First-principles data

Li₃NO₃SiSr (P1̄) was studied in r²SCAN, where its cohesive energy equals 4.95 eV/atom.